{"compound": "iridium thermal ALD on Ir(111), metal precursor Ir(CH₂CHCH₂)(CO)₃, co-reactant 1,3-C6H8 (1,3-cyclohexadiene)", "system": "doses: 10 Pa for 2 s then 100 Pa for 10 s, with 5 s purges, chd: 1,3-cyclohexadiene", "method": "a mean-field microkinetic model on optB88-vdW//rev-vdW-DF2 (worse than guessing on published processes)", "remark": "this model missed its lab check; the model has no sink for the precursor's carbon, so any that stays limits growth; no growth of Ir, with solid C favoured; that may be false, as this functional puts deposition too far uphill; a gap in growth may be false, as a full layer can jam in the model", "net growth per cycle of iridium at a deposition temperature of 300 °C [atoms/nm²]": 0.00, "net growth per cycle of iridium at a deposition temperature of 400 °C [atoms/nm²]": 0.00}